First-principles data

At the rev-vdW-DF2 level, Mo4Ir3Pt (space group #42) shows a density of states within about 0.2 eV of the Fermi energy of 0.578 states/eV per atom.
At the GGA-PBEsol level, AgMgSn (space group #107) (remark: doubtful) shows a density of states within about 0.2 eV of the Fermi energy of 0.365 states/eV per atom and a mean Fermi velocity ⟨v_F⟩ of 10.45 10⁵ m/s.
At the rMS-RPBEl level, Ba3ZnO (space group #221) shows a density of states within about 0.2 eV of the Fermi energy of 0.961 states/eV per atom.
According to HSE06, Y3Fe2Zn (space group #123) has a density of states within about 0.2 eV of the Fermi energy of 0.495 states/eV per atom, a spin polarization ratio near the Fermi energy of -2.99 % and a largest single-site spin moment (m_max) of 3.408 μB.